DFT results

Q: What does r2SCAN+rVV10 with HSE06 band edges give for Fddd TiSi2(010) on F-43m AlSb(110) (remark: this method failed a lab check: a barrier's change between two metals on one substrate)?
A: The E$_{c}$ − E$_{F}$ at the interface is 0.96 eV and the E$_{F}$ − E$_{v}$ at the interface is 0.60 eV.

Task: estimate the r2SCAN with HSE06 band edges result for the interface between Sc$_{3}$Si$_{5}$ and AlGaN$_{2}$ (10$\bar{1}$0) (remark: this method failed its lab check).
Answer: E$_{c}$ − E$_{F}$ at the interface 1.07 eV and E$_{F}$ − E$_{v}$ at the interface 3.12 eV

Q: What does HSE06 give for H as an interstitial at the interface of Ag(110) on GaAs(110) (2.2×10¹⁴ per cm²) (remark: another sort of site lies lower; an idealized interface; the same calculation in r2SCAN failed its lab check on Si and Ge)?
A: The Schottky barrier height for electrons is 0.95 eV and the p-type Schottky barrier height is 0.40 eV.

Q: What does r2SCAN with hybrid band edges give for the a-Ta$_{0.8}$Tb$_{0.2}$O$_{2.3}$/4H-SiC interface (remark: a learned potential made the glass; this method failed a lab check: barrier for electrons; 4f levels left out)?
A: The ΔE$_{c}$ (barrier for electrons) is 0.375 eV.

Task: estimate the r2SCAN with hybrid band edges result for amorphous Al2Mg2O5 on monolayer MoSe2 (remark: a learned potential made the glass; this method failed its lab check).
Answer: ΔE$_{c}$ (barrier for electrons) 2.383 eV and ΔE$_{v}$ (barrier for holes) 2.412 eV

Q: What does r2SCAN with HSE06 band edges give for the interface between PtGa$_{2}$ and 4H-SiC (0001) (remark: this method failed its lab check)?
A: The E$_{c}$ − E$_{F}$ at the interface is 1.59 eV and the E$_{F}$ − E$_{v}$ at the interface is 1.55 eV.

Q: What does r2SCAN with HSE06 band edges give for the interface between ZrSi and diamond (001) (remark: this method failed its lab check)?
A: The E$_{c}$ − E$_{F}$ at the interface is 3.89 eV and the E$_{F}$ − E$_{v}$ at the interface is 1.40 eV.

Task: estimate the r2SCAN+rVV10 with HSE06 band edges result for tetragonal CaHCl (001) with a TaN (10$\bar{1}$1) (P$\bar{6}$m2) overlayer (remark: this method failed a lab check: a barrier's change between two metals on one substrate).
Answer: E$_{c}$ − E$_{F}$ at the interface 0.60 eV and E$_{F}$ − E$_{v}$ at the interface 4.33 eV

Q: What does HSE06 give for interfacial antimony impurity on germanium lattice sites, NiGe(001) on Ge(001) (impurity sheet density 1.03×10¹⁴ cm⁻²) (remark: the Fermi level reaches a band edge; an idealized interface; the same calculation in r2SCAN failed its lab check)?
A: The Schottky barrier height for electrons is 0.71 eV and the p-type Schottky barrier height is 0.03 eV.

Q: What does r2SCAN+rVV10 with HSE06 band edges give for CuPd (110) deposited on BaF$_{2}$ (111)?
A: The E$_{c}$ − E$_{F}$ at the interface is 3.74 eV.

Q: What does r2SCAN+rVV10 with HSE06 band edges give for Pm-3m ThTe(111) on P63/mmc CaIn2P2(0001) (remark: this method failed a lab check: a barrier's change between two metals on one substrate)?
A: The E$_{c}$ − E$_{F}$ at the interface is 1.04 eV and the E$_{F}$ − E$_{v}$ at the interface is 0.10 eV.

Q: What does r2SCAN with HSE06 band edges give for the interface between CuGa$_{2}$ and 3C-SiC (110) (remark: this method failed its lab check)?
A: The E$_{c}$ − E$_{F}$ at the interface is 0.74 eV and the E$_{F}$ − E$_{v}$ at the interface is 1.48 eV.